When NiMn(SeO4)2 (P-3m1) is calculated with r2SCAN+U, the shortest Se–O distance is 1.61 angstrom, the shortest Ni–O distance is 2.05 angstrom and the shortest Mn–O distance is 2.29 angstrom.

We ran r2SCAN on NiRhSn₂ (Pmc2₁, #26) and found that its shortest Ni–Sn distance is 2.54 angstrom and its shortest Rh–Sn distance is 2.62 angstrom.

When Al₃InLa₂Pd₄ (P4̄m2, #115) is calculated with r2SCAN, the shortest Pd–Al distance is 2.47 angstrom, the shortest Pd–In distance is 2.67 angstrom and the shortest La–Pd distance is 3.34 angstrom.

We ran r2SCAN on BaPbSr (Pnma, #62) and found that its shortest Sr–Pb distance is 3.42 angstrom and its shortest Ba–Pb distance is 3.63 angstrom.

We ran r2SCAN+U+rVV10 on Na3MoBr8 (C222) and found that its shortest Mo–Br distance is 2.54 angstrom and its shortest Na–Br distance is 2.81 angstrom.

When B₄Nb₂Ta (Immm, #71) is calculated with r2SCAN, the NN B–B separation is 1.80 angstrom, the shortest Nb–B distance is 2.37 angstrom and the shortest Ta–B distance is 2.45 angstrom.

When Br₆KNaW (P3̄1c, #163) is calculated with r2SCAN+U+rVV10, the shortest W–Br distance is 2.56 angstrom, the shortest Na–Br distance is 2.92 angstrom and the shortest K–Br distance is 3.20 angstrom.

We ran r2SCAN+rVV10 on Cl₄Cs₂I₂Pa (I4/mmm, #139) and found that its shortest Pa–Cl distance is 2.63 angstrom, its shortest Pa–I distance is 3.04 angstrom and its shortest Cs–Cl distance is 3.91 angstrom.

When C₁₀H₆N₄O₅Zn (P1̄, #2) is calculated with r2SCAN+rVV10, the shortest O–H distance is 0.98 angstrom, the shortest N–H distance is 1.02 angstrom, the shortest C–H distance is 1.08 angstrom, the shortest C–O distance is 1.25 angstrom, the shortest C–N distance is 1.31 angstrom and the NN C–C separation is 1.39 angstrom.

We ran r2SCAN on Sm3Si2O6Cl5 (C2/m) and found that its shortest Si–O distance is 1.61 angstrom, its shortest Sm–O distance is 2.28 angstrom and its shortest Sm–Cl distance is 2.71 angstrom.

We ran r2SCAN+rVV10 on F₅H₆N₂Sb (Pnma, #62) and found that its shortest N–H distance is 1.03 angstrom, its shortest H–F distance is 1.56 angstrom and its shortest Sb–F distance is 1.95 angstrom.

We ran r2SCAN on AgMnTi₂ (P4/mmm, #123) and found that its shortest Ti–Mn distance is 2.53 angstrom and its shortest Ti–Ag distance is 2.92 angstrom.

We ran r2SCAN+rVV10 on Cs6I3Cl2F (C2/m) and found that its shortest Cs–F distance is 3.11 angstrom, its shortest Cs–Cl distance is 3.45 angstrom and its shortest Cs–I distance is 3.72 angstrom.

When B₆Ni₂₀Ta₃ (Fm3̄m, #225) is calculated with r2SCAN, the shortest Ni–B distance is 2.06 angstrom and the shortest Ta–Ni distance is 2.44 angstrom.

We ran r2SCAN on C₂Hf₄PSi (P6̄m2, #187) and found that its shortest Hf–C distance is 2.30 angstrom, its shortest Hf–P distance is 2.61 angstrom and its shortest Hf–Si distance is 2.80 angstrom.

We ran r2SCAN on La2Ag3Al (Fmmm) and found that its shortest Ag–Al distance is 2.67 angstrom and its shortest La–Ag distance is 3.29 angstrom.

We ran r2SCAN+rVV10 on Bi₂Li₂NaPu (P3̄m1, #164) and found that its shortest Li–Bi distance is 2.85 angstrom, its shortest Na–Li distance is 3.01 angstrom and its shortest Pu–Bi distance is 3.30 angstrom.

When CrF₂S₆ (C2/m, #12) is calculated with r2SCAN+rVV10, the NN S–S separation is 2.05 angstrom and the shortest Cr–F distance is 2.08 angstrom.

When Ag₂In₅Sr (Immm, #71) is calculated with r2SCAN, the shortest Ag–In distance is 2.75 angstrom and the shortest Sr–Ag distance is 3.50 angstrom.

We ran r2SCAN on BiO₆RuSr₂ (C2/m, #12) and found that its shortest Ru–O distance is 1.96 angstrom, its shortest Bi–O distance is 2.30 angstrom and its shortest Sr–O distance is 2.51 angstrom.

We ran r2SCAN on Ga₂Ni₆Y₃ (Im3̄m, #229) and found that its shortest Ni–Ga distance is 2.45 angstrom and its shortest Y–Ni distance is 2.76 angstrom.

When InMg (I4₁/amd, #141) is calculated with r2SCAN, the shortest Mg–In distance is 3.13 angstrom.

We ran r2SCAN+rVV10 on C₁₅H₁₀F₃N₅O₂ (P1̄, #2) and found that its shortest H–N distance is 1.01 angstrom, its shortest C–H distance is 1.08 angstrom, its shortest O–N distance is 1.23 angstrom, its shortest C–N distance is 1.32 angstrom, its shortest C–F distance is 1.34 angstrom and its NN N–N separation is 1.34 angstrom.

When C₁₆H₁₈ClNO₂S (P1̄, #2) is calculated with r2SCAN+rVV10, the shortest H–N distance is 1.01 angstrom, the shortest C–H distance is 1.08 angstrom, the shortest C–O distance is 1.23 angstrom, the NN C–C separation is 1.34 angstrom, the shortest O–S distance is 1.50 angstrom and the shortest C–Cl distance is 1.83 angstrom.

When K₂Se₆SnU₂ (C2/m, #12) is calculated with r2SCAN+rVV10, the shortest U–Se distance is 2.84 angstrom, the shortest Sn–Se distance is 3.00 angstrom and the shortest K–Se distance is 3.30 angstrom.

When YMg14Mn (Amm2) is calculated with r2SCAN, the shortest Mg–Mn distance is 3.05 angstrom, the NN Mg–Mg separation is 3.08 angstrom and the shortest Y–Mn distance is 3.18 angstrom.

We ran r2SCAN on Na2C2 (Immm) and found that its NN C–C separation is 1.25 angstrom and its shortest Na–C distance is 2.59 angstrom.

We ran r2SCAN on Ga₄Mg₅Sn (P4/mmm, #123) and found that its shortest Mg–Ga distance is 2.91 angstrom and its NN Sn–Sn separation is 3.11 angstrom.

We ran r2SCAN+rVV10 on C₇H₆ClFN₂S (P1̄, #2) and found that its shortest H–N distance is 1.01 angstrom, its shortest C–H distance is 1.08 angstrom, its shortest C–N distance is 1.33 angstrom, its shortest C–F distance is 1.34 angstrom, its NN C–C separation is 1.38 angstrom and its shortest C–S distance is 1.70 angstrom.

We ran r2SCAN+U on CaCrO₅P (C2/c, #15) and found that its shortest P–O distance is 1.54 angstrom, its shortest Cr–O distance is 1.86 angstrom and its shortest Ca–O distance is 2.15 angstrom.

When Cl₆CrCsZn (P312, #149) is calculated with r2SCAN+U+rVV10, the shortest Cr–Cl distance is 2.36 angstrom, the shortest Zn–Cl distance is 2.45 angstrom and the shortest Cs–Cl distance is 3.41 angstrom.

When Cd₃O₄Rb₂ (C2/c, #15) is calculated with r2SCAN, the shortest Cd–O distance is 2.15 angstrom and the shortest Rb–O distance is 2.86 angstrom.